rev-vdW-DF2 gives an ordered monolayer of the thiol C8H18S (R-SH → RS* + ½ H2, R = octyl) on bare Rh(111) (4.6 molecules per nm², 2 per cell) a total number of gauche linkages in the tails of 0 per cell, an average number of molecule–surface bonds of 2.5 per molecule and an avg. bond length, adsorbate S to substrate Rh of 2.40 Å.
HSE06-D3//r2SCAN+rVV10 predicts that BCl3 on bare alpha-Al2O3(0001) (associative (non-dissociative) adsorption at 0.73 nm⁻²) (remark: not checked against measurements; at best metastable, as a reacted form is lower in r2SCAN+rVV10; a bond of the surface opens) has an adsorption energy (negative if bound) of -2.13 eV.
optB88-vdW//rev-vdW-DF2 gives the reaction CHCHCHCHC* → CCHCHCHC* + H* on Ru(0001) (remark: not checked against measurements) an energy change of the surface reaction, each species adsorbed on its own of -0.41 eV.
rev-vdW-DF2//r2SCAN+rVV10 gives bis(ethylcyclopentadienyl)ruthenium adsorbed on a full inhibitor layer of butyltrihydroxysilane (bound by Si(nBu)(OH)3 + NH2* → SiC4H11O3* + NH3; 3.4 per nm²) on a-Si3N4 with 4.3 NH2/nm² and 4.3 NH/nm² (1.16 nm² supercell) (remark: not checked against measurements; one patch of a glass that a learned potential made; the slab has a lower form) a non-dissociative adsorption energy (negative if bound) of -0.86 eV.
r2SCAN+rVV10 predicts that the band of the antisymmetric Si-O stretch of O bonded to two Si (one mode per cell) at the reacting site after the step O-H* + SiPh(OMe)3 → O-SiPh(OMe)2* + MeOH on α-cristobalite SiO2(101) slab bearing 4.9 single silanols (≡Si-OH) per square nanometer of surface (cell area 1.6 nm²) (remark: not checked against measurements; the product may have lower forms) has an IR band intensity per simulation cell (electric field along the surface normal) of 260 km/mol.
RPBE//rev-vdW-DF2 predicts that Pt3Si (space group C2/m) has a ΔfH at T = 298 K within the harmonic approximation of -0.506 eV/atom.
r2SCAN+rVV10 predicts that hydrogen atom bound to the bare silver(111) surface (coverage of 0.87 nm⁻²) has a sum of the net atomic Bader charges over the adsorbate of -0.24 e, a Δφ upon adsorption of 0.03 eV and a size of the Hirshfeld-partitioned spin moment on the adsorbed species of 0.00 μ_B.
ωB97X-D3(BJ) predicts that gaseous Zn(MeCp)2⁻ (doublet, rearranged, anion of: bis(methylcyclopentadienyl)zinc) has a minimum internuclear distance r_min(Zn–C) of 2.189 Å.
B2GP-PLYP-D3(BJ)//ωB97X-D3(BJ) gives the EI fragmentation SnF2(OH)2 + e⁻ → [OH]⁺ + SnF2(OH) + 2e⁻ (gas phase) (remark: not checked against measurements) a thermochemical onset at 0 K of 16.60 eV.
r2SCAN-D4//ωB97X-D3(BJ) predicts that the dissociative attachment process e + SiH(NiPr2) → H + Si(NiPr2)⁻ in the gas phase (remark: not checked against measurements; a ground state's spin is unsure) has a thermochemical onset at 0 K of 2.78 eV.
HSE06 + one-dimensional multiphonon theory predicts that Si substituting for Zr in monoclinic zirconia (total magnetic moment 1 μB for q = +1 and 0 μB for q = 0, metastable configuration at q = 0) (remark: it has rearranged away from the named sites; the host also self-traps holes; from an extrapolated curve; near or past the s-wave limit, so it only shows fast capture; such values missed their lab check badly, and real capture can be far faster) has a direct multiphonon-emission cross section for valence-band hole capture at 300 K, q = 0 of 1.9e-14 cm², a direct multiphonon-emission cross section for valence-band hole capture at 150 K, q = 0 of 2.7e-14 cm², a direct multiphonon-emission cross section for valence-band hole capture at 450 K, q = 0 of 1.4e-14 cm², a direct multiphonon hole capture coefficient at 300 K for the defect in charge state 0 of 1.2e-07 cm³/s and an activation energy of the hole capture cross section near 300 K for charge state 0 of -0.02 eV.
HSE06 on r2SCAN geometries gives a Ga atom (bonded to 4 O; 3.32 Å from the defect) at an O vacancy (charge +2; the missing O was bonded to 2 In and 2 Ga; nearest metals In at 2.3 Å, Ga at 2.5 Å, In at 2.6 Å, Ga at 3.0 Å and Ga at 3.3 Å) in low-density amorphous InGaZnO4 (5.53 g/cm³) (remark: such values missed their lab check; a learned potential made the glass) a ⁷¹Ga quadrupolar coupling constant C_Q of -21.7 MHz.
HSE06 (partly with r2SCAN force constants) + T-matrix and Boltzmann transport gives As on C's site in 4H-SiC (space group P63mc) (4H polytype, hexagonal (h) C site, charge +1, no free-carrier scattering, 1e20 defects/cm³, averaged over directions) (remark: the same calculation in r2SCAN missed its lab check on dopants that give free carriers; the defect's scattering is probably a little low) a phononic thermal conductivity kph at 200 K of 317 W/(m·K), a phononic thermal conductivity kph at 400 K of 143 W/(m·K) and a phononic thermal conductivity kph at 600 K of 98.1 W/(m·K).
HSE06 ΔSCF on r2SCAN+rVV10 geometries predicts that a C atom (bonded to 2 H, C and Ga; one of 3 alike) of intact adsorbed GaEt3 on OH- and H-passivated Si(100)-2×1 (one of each per dimer, OH lining one side of the row and H the other) (surface coverage 0.85 nm⁻²) (remark: its lab check passed, but had no case like this) has a C 1s core-level binding energy (CLBE, from the surface's pre-adsorption vacuum level, aligned to one measured peak) of 287.60 eV.
r²SCAN gives an O atom (bonded to 1 In and 2 Zn; 3.31 Å from the defect) at an O vacancy (charge +2; the missing O was bonded to 1 In and 3 Zn; nearest metals Zn at 2.0 Å, Zn at 2.2 Å, Zn at 2.5 Å, In at 2.6 Å and Zn at 3.4 Å) in amorphous indium zinc oxide with an atomic In:Zn ratio of 1:1 (remark: not checked against measurements; a learned potential made the glass; without the cell's charged background, about 0.2 eV higher per unit of positive charge; with the core hole its sign may differ) an O 1s BE shift (initial state only) vs. mean O BE of the defect-free film of -0.62 eV and an O 1s BE shift (initial state only, same atom, defective minus pristine) of 0.37 eV.
rev-vdW-DF2 gives Al(C2H5)3 adsorbed on Al-terminated θ-CuAl2(001) precovered with 1.1 dmap per nm² (1.83 nm² cell, dmap: 1-dimethylamino-2-propoxide) (remark: this method missed its lab check on clean surfaces; it may split as it lands) an adsorption energy E_ads (negative = bound) of -1.31 eV.